First-principles data

NaInSb (C2/m), (001)-oriented surface by the study of adsorption in HSE06 (starting from r2SCAN's structures) (remark: at this coverage) -> adsorption energy of H by HSE06 1.256 eV, adsorption energy of H less that of CO by HSE06 1.39 eV
Mg2Pd8Sb (C2/m), (112)-oriented surface by the study of adsorption in HSE06 (starting from r2SCAN's structures) -> adsorption energy of H by HSE06 -0.54 eV, adsorption energy of S by HSE06 -1.153 eV, adsorption energy of H less that of S by HSE06 0.61 eV
In2GeTe (I-42d), (110)-oriented surface by the study of adsorption in HSE06 (starting from r2SCAN+rVV10's structures) -> adsorption energy of H by HSE06 0.19 eV
NiIr8 (I4/mmm), (301)-oriented surface by the study of adsorption in HSE06 (starting from r2SCAN's structures) -> adsorption energy of H by HSE06 -0.71 eV, adsorption energy of CO by HSE06 -2.318 eV, adsorption energy of H less that of CO by HSE06 1.61 eV
La2SiO5 (P21/c), (10-1) surface by the study of adsorption in HSE06 (starting from r2SCAN's structures) -> adsorption energy of H by HSE06 1.37 eV
MgNb2O4 (Pbcm), (010)-oriented surface by the study of adsorption in HSE06 (starting from r2SCAN's structures) (remark: at this coverage) -> adsorption energy of H by HSE06 -0.32 eV
YIr4B4 (P42/n), (100)-oriented surface by the study of adsorption in HSE06 (starting from r2SCAN's structures) -> adsorption energy of H by HSE06 -0.44 eV, adsorption energy of S by HSE06 -1.396 eV, adsorption energy of H less that of S by HSE06 0.96 eV
BaRh5P2 (Immm), (103) surface by the study of adsorption in HSE06 (starting from r2SCAN's structures) -> adsorption energy of H by HSE06 -0.82 eV, adsorption energy of CO by HSE06 -2.147 eV, adsorption energy of H less that of CO by HSE06 1.33 eV
CaPt3As (P4/nmm), (201)-oriented surface by the study of adsorption in HSE06 (starting from r2SCAN's structures) -> adsorption energy of H by HSE06 -0.72 eV, adsorption energy of S by HSE06 -1.946 eV, adsorption energy of H less that of S by HSE06 1.23 eV
TaMoN (P4/nmm), (001)-oriented surface by the study of adsorption in HSE06 (starting from r2SCAN's structures) -> adsorption energy of H by HSE06 -0.405 eV
Li2Cd3O4 (R-3m), (10-17) surface, slab: large by the study of adsorption in HSE06 (starting from r2SCAN's structures) (remark: at this coverage) -> adsorption energy of H by HSE06 -0.37 eV
CaZrPt2As2 (P63/mmc), (0001)-oriented surface by the study of adsorption in HSE06 (starting from r2SCAN's structures) -> adsorption energy of H by HSE06 -0.29 eV, adsorption energy of S by HSE06 -1.369 eV, adsorption energy of H less that of S by HSE06 1.08 eV
Ag2MgGeSe4 (I-4), (100) surface, slab: large by the study of adsorption in HSE06 (starting from r2SCAN+rVV10's structures) (remark: at this coverage) -> adsorption energy of H by HSE06 0.73 eV
TiV3 (P4/nmm), (001)-oriented surface by the study of adsorption in HSE06 (starting from r2SCAN's structures) -> adsorption energy of H by HSE06 -0.91 eV
TiWP2 (Imm2), (001) surface by the study of adsorption in HSE06 (starting from r2SCAN's structures) -> adsorption energy of H by HSE06 -1.21 eV
GaAlSb2 (R3m), (11-20) surface by the study of adsorption in HSE06 (starting from r2SCAN+rVV10's structures) (remark: at this coverage) -> adsorption energy of H by HSE06 0.48 eV
Ba2NbO4 (I4/mmm), (001)-oriented surface by the study of adsorption in HSE06 (starting from r2SCAN's structures) -> adsorption energy of H by HSE06 -0.522 eV
Mo5As4 (I4/m), (001) surface by the study of adsorption in HSE06 (starting from r2SCAN's structures) -> adsorption energy of H by HSE06 -0.93 eV
A-type Pr2O3 (P-3m1), (01-11) surface by the study of adsorption in HSE06 (starting from r2SCAN's structures) -> adsorption energy of H by HSE06 0.90 eV
ordered Zr0.8Ti0.2N (I4/m), (001)-oriented surface by the study of adsorption in HSE06 (starting from r2SCAN's structures) -> adsorption energy of H by HSE06 -0.23 eV
Nb3B4 (Immm), (001)-oriented surface by the study of adsorption in HSE06 (starting from r2SCAN's structures) -> adsorption energy of H by HSE06 -1.03 eV
Ti5GeSb2 (I4/mcm), (101)-oriented surface by the study of adsorption in HSE06 (starting from r2SCAN's structures) -> adsorption energy of H by HSE06 -1.39 eV, adsorption energy of N by HSE06 -3.45 eV, adsorption energy of H less that of N by HSE06 2.058 eV
Rh3InSnSe2 (R-3m), (0001)-oriented surface, slab: large by the study of adsorption in HSE06 (starting from r2SCAN+rVV10's structures) (remark: at this coverage) -> adsorption energy of H by HSE06 -0.65 eV
RbCd4As3 (R-3m), (10-14)-oriented surface by the study of adsorption in HSE06 (starting from r2SCAN's structures) (remark: at this coverage) -> adsorption energy of H by HSE06 0.514 eV, adsorption energy of H less that of CO by HSE06 0.57 eV